First-principles data

Compound & Symmetry & Theory & Interband ε2 (0.5 eV) & Interband ε2 (0.75 eV) & Interband ε2 (1 eV) & Interband ε2 (1.25 eV) & Interband ε2 (1.5 eV) & Interband ε2 (2 eV) \\
\hline
Zr3Cu4Al2 & C2/m, No. 12 & DFT (r2SCAN) & 91 & 54 & 34 & 29 & 23 & 14 \\
Li2AuSb & F-43m, No. 216 & DFT (r2SCAN) & 24 & 24 & 19 & 17 & 16 & 13 \\